DFT results

Cu3Ru4O12 in Im-3 (wavelength: 633, thickness: 10) was studied in r2SCAN, from the optical spectrum, where its Drude plasma energy ħω_p equals 2.70 eV.
Within r2SCAN+rVV10, from the optical spectrum, Hf2GaSb3 in P-4m2 (wavelength: 633, thickness: 10) is found to have a Drude plasma energy ħω_p of 4.16 eV.